- Mg4Ni2PdCu (space group C2/m): HSE12 (remark: doubtful: it includes the strain energy of another functional's geometry) Mg4Pd3Cu–Mg4Ni3Cu mixing energy (R-3m endmembers as reference) 8.893 meV/atom